Within hybrid DFT (HSE06), P63mc InN(10-10) on Fd-3m Si(110) (remark: this method missed its lab check) is found to have a valence band offset of InN with respect to Si of -1.56 eV and a conduction band offset of InN with respect to Si of -2.01 eV.

a-In0.6Y0.4O0.91N0.39 on a GaAs substrate was studied in r2SCAN with hybrid band edges (remark: a learned potential made the glass; this method failed its lab check), where its conduction band offset of In0.6Y0.4O0.91N0.39 with respect to GaAs equals -0.629 eV and its valence band offset of GaAs with respect to In0.6Y0.4O0.91N0.39 equals 1.632 eV.

MoNi4 on ZnO(0001) was studied in r2SCAN with HSE06 band edges (remark: this method failed its lab check), where its electron Schottky barrier equals 0.45 eV and its hole Schottky barrier equals 2.05 eV.

Within r2SCAN with HSE06 band edges, Ta3Zr in contact with a-SiO2 (remark: a learned potential made the glass; doubtful) is found to have a hole Schottky barrier of 5.547 eV.

the SrSe (100)/AlSb (100) heterojunction was studied in r2SCAN+rVV10 with HSE06 band edges, where its valence band offset of SrSe with respect to AlSb equals -1.79 eV and its conduction band offset of SrSe with respect to AlSb equals -0.40 eV.

Rh (001) in contact with BiOCl (001) was studied in r2SCAN+rVV10, where its interfacial spacing d equals 2.11 Å.

ScN (100) deposited on SiC (110) [F-43m] was studied in r2SCAN+rVV10, where its interface separation work (W_sep) equals 1.15 J m-2, its min. cross-interface atomic distance equals 1.92 Å and its interface dipole Δ equals -1.95 eV.

Within r2SCAN+rVV10, P63mc BeO(10-10) on R-3c RhF3(11-20) is found to have an interface separation energy of 1.98 J m-2, a smallest cross-interface atomic separation of 1.57 Å and an interface dipole Δ of -1.20 eV.